DFT results

Q: What does r²SCAN give for Y$_2$Si$_3$ (#63)?
A: The formation energy from the elements is -0.7 eV/atom.